First-principles data

When GaB2N2P (P3m1, no. 156) is calculated with PBE (remark: without LO-TO splitting), the ω_max(Γ) is 968 cm^-1.
We ran SevenNet-l3i5 (machine-learned potential) on HfZrWNb2N5 (Imm2) (remark: without LO-TO splitting) and found that its ω_max(Γ) is 531 cm^-1.